Computed values

When ZrIrGe (P-6m2) is calculated with HISS+SOC, the atomic volume is 16.4 Å³/atom.

When In3Al2Bi2 (C2/m) is calculated with LDA, the atomic volume is 25.1 Å³/atom.

When Pt2Ge3SeTe4 (Imm2) is calculated with PET-OMat-S (machine-learned potential), the atomic volume is 23.6 Å³/atom.

We ran HSE06 on Co3CuAl2 (P4mm) (remark: doubtful: it relaxed to a cell whose proportions differ from the given one's by over 8%) and found that its atomic volume is 12.7 Å³/atom.